Simulation summary

KMgZn3AsO3 in Amm2, #38 was studied in SevenNet-0 (machine-learned potential) (remark: doubtful: the cell and its end members may not have kept one structure), where its energy relative to the composition-weighted average of KZn4AsO3 and KMg4AsO3 in their P-6m2 forms equals 12.95 meV atom⁻¹.

The point defect V_O^{0} (site 1 of 3) in Sn3GeO8 in Immm, #71 (24-atom cell) was studied in LDA, where its mean outward relaxation of the nearest neighbours around the defect equals -0.093 Å and its greatest distance moved by any host atom equals 0.231 Å.